{"compound": "bare (-111) surface of monoclinic HfO2", "system": "band of the symmetric N-C stretch of CH3 bonded to N (one mode per cell) at the reacting site after the step SiMe3(NMe2) → SiMe3* + NMe2*, A_cell = 1.3 nm²", "method": "rev-vdW-DF2", "remark": "not checked against measurements; the product may have lower forms", "I_IR per cell (E ⊥ surface) [km/mol]": 45}
{"compound": "(Be, Zr) co-doped layered hexagonal AlN with 8.33% Be and 8.33% Zr on the cation sites, layers held flat", "system": "zero pressure, one Al40Be4Zr4N48 SQS", "method": "r²SCAN", "remark": "not checked against measurements", "cell length a [Å]": 3.304, "c-axis length [Å]": 4.253}